Simulation summary

| compound | symmetry | functional | calculated band gap [eV] |
|---|---|---|---|
| HfGaAl | Pmma | v2-sregTM | 0.0 |
| K4ZnP2 | R-3m, no. 166 | DFT (r2SCAN) | 1.3 |